First-principles data

| Compound | Case | Method | Shortest Hf–Te separation, defect charge +2 [Å] | Hf dopant offset from the lattice site at q = +2 [Å] | Shortest Hf–Te separation, defect charge +1 [Å] | Hf dopant offset from the lattice site at q = +1 [Å] |
|---|---|---|---|---|---|---|
| zinc-blende cadmium(II) telluride | point defect Hf_Cd | hybrid DFT (HSE06) | 2.75 | 0.06 | 2.81 | 0.04 |